Computed values

PBE0-D3(BJ) gives the gas-phase reaction InEt3 + H2O → InEt2(OH) + C2H6 (remark: not checked against measurements) a reaction enthalpy change, ΔH$_{rxn}$ (298 K) of -74.8 kJ/mol and an entropy change of the reaction at 298 K and 1 bar of 2 J/(mol K).
PBEsol gives Al [Fm$\bar{3}$m] (in uniaxial strain normal to (110), lateral lattice held) (remark: past the first instability in r2SCAN) a σ$_{true}$ (tension, ε = 54%) of 11.8 GPa, a σ$_{true}$ (tension, ε = 57%) of 11.8 GPa, a σ$_{true}$ (tension, ε = 60%) of 11.8 GPa, a σ$_{true}$ (tension, ε = 63%) of 11.7 GPa, a σ$_{true}$ (tension, ε = 66%) of 11.6 GPa and a σ$_{true}$ (tension, ε = 69%) of 11.5 GPa.